{"formula": "Ag2 Nb3", "sg": "I4/mmm, tetragonal", "case": "(110) surface, 4.7 Å thick film", "xc": "DFT-HSE06", "remark": "doubtful: it includes the strain energy of another functional's geometry", "specific surface energy [J m-2]": 1.67}
{"formula": "Ru1 Zn1 Zr2", "sg": "P4/mmm, tetragonal", "case": "(110) surface, 11.5 Å thick film", "xc": "DFT-r2SCAN", "specific surface energy [J m-2]": 1.78}
{"formula": "In1 Ir1", "sg": "C2/m, monoclinic", "case": "(010) surface, 4.4 Å thick film", "xc": "r2SCAN+SOC", "remark": "doubtful: it includes the strain energy of another functional's geometry", "specific surface energy [J m-2]": 1.22}
{"formula": "Ag4 Cu3", "sg": "C2/m, monoclinic", "case": "(110) surface, 10.9 Å thick film", "xc": "MACE-MPA-0 (machine-learned potential)", "specific surface energy [J m-2]": 1.00}
{"formula": "Ag2 Al1 B1 Se4", "sg": "I-4, tetragonal", "case": "(100) surface, 8.6 Å thick film", "xc": "mBEEF", "remark": "doubtful: it includes the strain energy of another functional's geometry", "specific surface energy [J m-2]": 0.58}
{"formula": "Cd2 Mg1 Se4 Zn1", "sg": "P3m1, trigonal", "case": "(11-20) surface, 10.5 Å thick film", "xc": "HISS", "remark": "doubtful: it includes the strain energy of another functional's geometry", "specific surface energy [J m-2]": 0.34}
{"formula": "Pd1 Rh1 Se3", "sg": "R-3, rhombohedral", "case": "(10-10) surface, 5.5 Å thick film", "xc": "DFT-PBEsol", "specific surface energy [J m-2]": 0.80}
{"formula": "Fe2 Ni1 Pd3", "sg": "C2/m, monoclinic", "case": "(100) surface, 7.9 Å thick film", "xc": "EAM (force field)", "specific surface energy [J m-2]": 1.86}